Calculated properties

## monoclinic Cd$_2$HgTe$_3$ [C2], point defect $\mathrm{Hg_{Te}}^{×}$ (3-fold site), 24-atom supercell, referenced to the pure elements
r²SCAN results
defect formation energy: 1.53 eV